First-principles data

Calculations on orthorhombic SnCdAs2 (space group Fdd2, #43) with DFT-LDA yield a theoretical VBM–CBM gap of 0.0 eV. As measured, SnCdAs2 (chalcopyrite, I-42d) has a band gap of 0.26 eV (0 K).
With HSE06 hybrid DFT, we obtain for monoclinic Bi2MgO4 (space group C2/m, #12) (under 4.5 GPa pressure) a theoretical VBM–CBM gap of 2.8 eV.